DFT results

HSE06 ΔSCF on r²SCAN+rVV10 geometries predicts that a surface O atom (bonded to H and 2 Al; donating an H bond to O; 2.5 Å below the adsorbate-free surface's top heavy atom) beside intact adsorbed SiF4 on a-Al2O3 (7.2 OH/nm²) (θ = 0.90 nm⁻²) (remark: its lab check passed, but had no case like this; one small patch, and a learned potential made the glass; the surface is metastable, as it has a lower form; a bond of the surface opens) has a binding energy Eb of the oxygen 1s level with respect to the vacuum level of the surface without adsorbates (calibrated to one measured line) of 538.18 eV and an oxygen 1s core-electron binding energy shift (ΔCEBE) from the same level in the substrate of 2.19 eV.
r²SCAN ΔSCF on r²SCAN+rVV10 geometries predicts that a surface O atom (bonded to 3 Hf, and to Hf of the adsorbate; 1.3 Å below the adsorbate-free surface's top heavy atom) beside the adsorbed product of the step O-Hf(OMe)3* + H2O → O-Hf(OH)(OMe)2* + MeOH (earlier: Hf(OMe)4 monomer binds at O-H and loses OMe as MeOH) on hydroxylated monoclinic HfO2(-111), with 2.3 terminal OH and 2.3 bridging OH per nm² (coverage 0.76 per nm²) (remark: its lab check passed, but had no case like this; the product may have lower forms) has a binding energy Eb of the oxygen 1s level with respect to the vacuum level of the surface without adsorbates (calibrated to one measured line) of 535.34 eV, an oxygen 1s core-electron binding energy shift (ΔCEBE) from the same level in the substrate of 0.13 eV, an O 1s BE shift from the substrate line (initial-state part only) of -0.03 eV and a screening component of the substrate-referenced oxygen 1s binding-energy shift of 0.16 eV.
PBEsol ΔSCF on r²SCAN+rVV10 geometries predicts that a surface O atom (bonded to Si, and to Al of the adsorbate; 0.3 Å below the adsorbate-free surface's top heavy atom) beside the adsorbed product of the step O-H* + AlEt3 → O-AlEt2* + C2H6 on α-cristobalite SiO2(101) slab with single (Q3) silanols at a coverage of 4.9 nm⁻² (θ = 0.61 nm⁻²) (remark: its lab check passed, but had no case like this; the product may have lower forms) has a binding energy Eb of the oxygen 1s level with respect to the vacuum level of the surface without adsorbates (calibrated to one measured line) of 536.51 eV and an oxygen 1s core-electron binding energy shift (ΔCEBE) from the same level in the substrate of -1.43 eV.